Calculated properties

r²SCAN+D3(BJ) predicts that cubic Be3ZnSe4 (P-43m) has an ε_∞ (isotropic average) of 5.791, an isotropically averaged refractive index n(λ → ∞) of 2.406 and a birefringence (n_e − n_o) of 0.000. r²SCAN+D4 gives monoclinic Na2LaBiS4 (P2/m) an ε_∞ (isotropic average) of 5.969 and an isotropically averaged refractive index n(λ → ∞) of 2.443. HLE16 predicts that CaO2 (Pa-3) has an ε_∞ (isotropic average) of 2.712, an isotropically averaged refractive index n(λ → ∞) of 1.647 and a birefringence (n_e − n_o) of 0.000. In the lab, CaO2 (tetragonal, I4/mmm) shows a refractive index of 1.895 (at 589 nm). DFT (PBEsol) gives trigonal BaGaBi (P3m1) (remark: doubtful) an ε_∞ (isotropic average) of 31.92 and an isotropically averaged refractive index n(λ → ∞) of 5.650.